Computed values

Crystal  Space group  System  Theory  Remark  Result
YTeBr  Pmmn, No. 59  biaxially strained by +2% in the (001) plane, cell otherwise fixed  rVV10  without LO-TO splitting  highest-frequency Γ mode without LO–TO splitting 183 cm-1
Ta4Au  I4/m, No. 87  -  HSE06 hybrid DFT  -  c33 264.6 GPa; c44 71.77 GPa; polycrystalline Poisson's ratio ν (Hill average) 0.364; polycrystalline P-wave velocity 4.084 km/s; polycrystalline transverse sound velocity 1.887 km/s; Debye temperature from elastic wave velocities 242.0 K
SrPt3Ga2  P6/mmm, No. 191  -  HSEsol+SOC  -  atomic volume 18 Å^3/atom
Zr6PtPd  Pm-3  -  r2SCAN meta-GGA  -  N(E) within ~0.2 eV of EF 1.104 states/eV per atom
Mg4BiSbAs2O12  Amm2  -  DFT (PBEsol)  -  E_f -1.9 eV/atom
ordered Mg0.5Zn0.5O  P4/mmm, No. 123  -  PET-OMat-S (machine-learned potential)  -  atomic volume 10 Å^3/atom
Pb3MgSe2Te2  R3m, No. 160  -1% biaxial strain parallel to (10-10)  DFT (PBEsol)  -  E_strained − E_unstrained 1.424 meV atom⁻¹; average in-plane stress (tensile positive) -0.796 GPa
SnSb2As  Pmm2, No. 25  -  r2SCAN meta-GGA  -  N(E) within ~0.4 eV of EF 0.419 states/eV per atom; maximum zone-centre vibrational frequency of the computational cell 180.2 cm-1
SiSn  P3m1  -  DFT (PBEsol)  without LO-TO splitting  highest-frequency Γ mode without LO–TO splitting 345 cm-1
ZrRuSi2  R-3m  -  MS2  -  N(E) within ~0.2 eV of EF 0.403 states/eV per atom; ⟨vF⟩ 4.398 10⁵ m/s
CdZn3Se4  R3m  -1.2% biaxial strain in the (11-20) plane  r²SCAN+D3(BJ)  -  atomic volume 23 Å^3/atom
Y2IrRh  Fm-3m  -  DFT (PBEsol)  -  N(E) within ~0.2 eV of EF 0.416 states/eV per atom; ⟨vF⟩ 4.630 10⁵ m/s; free-carrier plasma energy averaged over all directions 3.908 eV; (ρλ)_avg over directions 18.62 10⁻¹⁶ Ω m²